DFT results

Compound & System & Functional & Remark & Result \\
\hline
the gas-phase reaction Te(vinyl)2 → TeH(vinyl) + C2H2 & - & CCSD(T)//PBE0-D3(BJ) & not checked against measurements & reaction enthalpy at 298 K 143.8 kJ mol⁻¹ \\
the gas-phase dissociation IrHF⁻ → IrF⁻ + H & - & ωB97M-V//ωB97X-D3(BJ) & not checked against measurements & dissociation energy at 0 K 3.81 eV \\
gas-phase reaction LaCp3 + HF → LaCp2F + CpH & - & ωB97M(2)//PBE0-D3(BJ) & not checked against measurements; the saddle lies below the separated products; the reactants first form a complex; the barrier from the reactants' complex may be much higher & ΔH‡ (298 K), one step, relative to separated reactants -13.1 kJ mol⁻¹ \\
fluorine-terminated m-ZrO2(001) with a bridging F density of 7.5 nm⁻² & surface Zr atom (bonded to 5 O and 2 F; 1.4 Å below the surface's top heavy atom; one of 4 alike) & PBEsol ΔSCF on r2SCAN+rVV10 geometries & its lab check passed, but had no case like this; less sure for a transition metal in a compound & zirconium 3d5/2 core-electron binding energy shift (ΔCEBE) from the same level in the substrate 0.33 eV \\